Computed values

formula & space group & system & method & remark & result \\
\hline
α-quartz SiO$_{2}$ & - & Vac$_\text{O}$–Vac$_\text{Si}$ pair, charge +1, spin 1/2, about C1 symmetry, nucleus: O with 2 Si at 1.58 to 1.62 Å, 2.39 Å from the atom with the most spin & HSE06 hybrid DFT & this charge is never the stable one & isotropic ¹⁷O hyperfine coupling a -7.05 MHz; axial ¹⁷O hyperfine coupling b (A∥ = a + 2b) -7.45 MHz; quadrupole coupling eQVzz/h of ¹⁷O -4.94 MHz; field-gradient asymmetry η 0.21; net spin on the atom (in its Voronoi cell) 0.038 electrons; net s spin on the atom (in its PAW sphere) 0.001 electrons \\
Br-covered Ge(001)-2×1 & - & reaction H2(g) + Br* → H* + HBr(g) (exchange with a surface group; the two bonds swap partners) at a surface Ge atom, 2.56 nm² cell & rev-vdW-DF2//r²SCAN+rVV10 & not checked against measurements & activation barrier (from the adsorbed state) 1.75 eV; transition-state energy (relative to the separated reactants) 1.72 eV; reverse barrier (from the adsorbed products) 1.17 eV \\
gas-phase reaction Ru(dmbd)(CO)2 + SiH3NHSiH3 → RuH(N(SiH3)2)(dmbd)(CO)2 & - & second reactant: a molecular model of an imide bridge; surface modeled: silicon nitride; dmbd: 2,3-dimethylbutadiene & ωB97X-D3(BJ) & the new group bends back onto the metal, which a surface may not allow & H-N distance (broken bond, in the product) 2.79 Å; H-N Mayer bond order (broken bond, in the product) 0.00; Ru-H distance (new bond in the product) 1.59 Å; Ru-H Mayer bond order (new bond in the product) 0.84; Ru-N distance (new bond in the product) 2.15 Å; Ru-N Mayer bond order (new bond in the product) 0.45 \\
BPSG with an atomic ratio B:P:Si = 3:2:14 (modeled as Si$_{28}$B$_{6}$P$_{4}$O$_{75}$) & - & reaction P-O + HF → P-F + H-O of one molecule with one P-O bond, averaged over 3 representative bonds & r²SCAN+rVV10 & barely checked against measurements; the glass is a bond-switching model; probably about 0.2 eV too low, to judge by coupled cluster on molecules; the H passes by way of another atom; at some sites a higher saddle may lie on the way & transition-state energy (relative to the free gas and the empty glass) 0.83 eV; activation barrier (from the molecule's lowest state beside the bond) 1.44 eV \\
InGaZnO$_{4}$ in the amorphous state & - & O atom (bonded to 2 In and 2 Ga; 3.22 Å from the defect) at interstitial H (charge +1; as a hydroxyl; nearest metals Zn at 2.2 Å, In at 2.6 Å, Ga at 2.7 Å, In at 2.8 Å and Ga at 2.9 Å) & r2SCAN meta-GGA & not checked against measurements; a learned potential made the glass; without the cell's charged background, about 0.2 eV higher per unit of positive charge; with the core hole its sign may differ & initial-state O 1s binding-energy shift (relative to its element's mean in the defect-free film) 0.16 eV; initial-state O 1s binding-energy shift (relative to the same atom without the defect) 0.26 eV \\
clean Si(001)-(2×1) surface & - & reaction Si3H8(g) → SiH(SiH3)2* + H* (dissociative adsorption; SiH(SiH3)2 goes to the Ge atom and H to the Si atom) at the two atoms of one dimer (bare Si and bare Ge), periodic surface cell, 2.36 nm² & transition-state theory on r²SCAN+rVV10 & this method missed its lab check on barriers & log10 of the rate of crossing the barrier in s⁻¹ (from the gas at 1 Torr, per free site, 400 °C) 3.8; log10 of the rate of crossing the barrier in s⁻¹ (from the gas at 1 Torr, per free site, 600 °C) 2.9; log10 of the rate of crossing the barrier in s⁻¹ (from the gas at 1 Torr, per free site, 800 °C) 2.4; log10 of the rate of crossing the barrier in s⁻¹ (from the gas at 1 Torr, per free site, 1000 °C) 2.1; log10 of the rate constant of crossing the barrier in s⁻¹ (from the adsorbed state, 400 °C) 9.9; log10 of the rate constant of crossing the barrier in s⁻¹ (from the adsorbed state, 600 °C) 10.3 \\
transition structure for the gas-phase addition of MoOF$_{4}$ to the NHSiH$_{2}$NHSiH$_{2}$ ring to form MoO(NHSiH$_{2}$NHSiH$_{2}$F)F$_{3}$ & - & singlet path; second reactant: a molecular model of a silazane ring of two Si; surface modeled: silicon nitride & ωB97X-D3(BJ) & - & Mo-F distance (breaking bond) 2.02 Å; Mo-F Mayer bond order (breaking bond) 0.59; Si-N distance (breaking bond) 1.84 Å; Si-N Mayer bond order (breaking bond) 0.81; Mo-N distance (forming bond) 2.17 Å; Mo-N Mayer bond order (forming bond) 0.59 \\
Ga$_{2}$Ir & Cmcm & r2SCAN-optimized geometry with lattice parameters a < c < b & PBEsol + Boltzmann transport with a constant mean free path & not checked against measurements & transverse orbital magnetoresistance Δρ/ρ (averaged over three axes, with field times mean free path at 100 T nm) 0.66 %; transverse orbital magnetoresistance Δρ/ρ (averaged over three axes, with field times mean free path at 1000 T nm) 25 %; longitudinal orbital magnetoresistance Δρ/ρ (averaged over three axes, with field times mean free path at 100 T nm) 0.27 %; longitudinal orbital magnetoresistance Δρ/ρ (averaged over three axes, with field times mean free path at 1000 T nm) 8.4 % \\
amorphous HfO$_{2}$ with 6.7×10¹⁴ OH/cm² & - & tetrakis(dimethylamido)hafnium adsorbed on a full inhibitor layer of chlorotrimethylsilane (bound by SiMe3Cl + H* → SiC3H9* + HCl; 2.5 per nm²), less one molecule per cell,, simulation cell cross-section 1.19 nm² & ωB97M-V//r²SCAN+rVV10 & not checked against measurements; one patch of a glass that a learned potential made & molecular adsorption energy (negative if bound) -1.19 eV \\
one Cl atom replacing one O atom in amorphous In-Ga-Zn oxide (In:Ga:Zn atomic ratio 10:1:1) & - & E$_{F}$ at the CBM, chemical potentials referenced to ½Cl$_{2}$ and ½O$_{2}$ & HSE06 (relaxed in HSE06) & a learned potential made the glass; not checked against measurements; the sites that gave a value needn't be typical; some sites trap no further electrons; some of its traps are shallow in r2SCAN, and may ionise in a larger cell & standard deviation over sites of the formation energy (charge -1) 0.56 eV \\
reaction Al(N(CH3)2)(EtCp)* → Al(EtCp)* + N(CH3)2* on Al/Ni-terminated NiAl(110) & - & - & r²SCAN+rVV10//rev-vdW-DF2 & the same calculation in rev-vdW-DF2 missed its lab check & activation barrier from the adsorbed reactant 0.73 eV \\
AlCl$_{2}$* dissociation to AlCl* + Cl* at the (211) surface of rhodium & - & - & optB88-vdW//rev-vdW-DF2 & the same calculation in rev-vdW-DF2 missed its lab check & activation barrier from the adsorbed reactant 0.01 eV \\
amorphous gallium zinc oxide with an atomic Ga:Zn ratio of 1:1 & - & H atom (of a hydroxyl; nearest O at 0.970 and 2.48 Å; its O has Zn at 1.95 Å (which has 4 O), Zn at 1.95 Å (4 O), Zn at 2.35 Å (4 O)) at interstitial H (charge +1; as a hydroxyl; nearest metals Zn at 2.3 Å, Zn at 2.4 Å, Zn at 2.5 Å, Zn at 2.8 Å and Zn at 3.2 Å) & LAK on r²SCAN geometries & such values missed their lab check, which had only other elements; a learned potential made the glass & quadrupole coupling C_Q of ²H 0.287 MHz; field-gradient asymmetry η 0.04 \\
gas-phase dissociative ionization e⁻ + ZnMe(iPr) → Zn(iPr)⁺ + CH3 + 2 e⁻ & - & - & PBE0-D3(BJ)//ωB97X-D3(BJ) & not checked against measurements & thermochemical threshold energy at 0 K 9.63 eV \\
gaseous W(CO)5(OH2) & - & name: aquapentacarbonyltungsten & binary-encounter-Bethe (BEB) theory on Hartree-Fock orbitals with an ωB97M-V threshold & not checked against measurements; its ionization threshold is unsure; Hartree-Fock's electronic state may differ from DFT's & peak total electron-impact ionization cross section 21.1 Å²; electron energy at the peak of the ionization cross section 87 eV \\
clean Ru(0001) & - & Zr atom (bonded to 3 N and 5 C) of intact adsorbed ZrCp(NMe2)3, adsorption density 0.99 nm⁻² & r²SCAN on r²SCAN+rVV10 geometries & - & Bader charge of Zr (ground state) 2.11 e; Bader charge of Zr (with the core hole, counting its charge) 1.78 e; adsorbate's gain of Bader electrons with the core hole (which overstates the charge transfer) 1.06 \\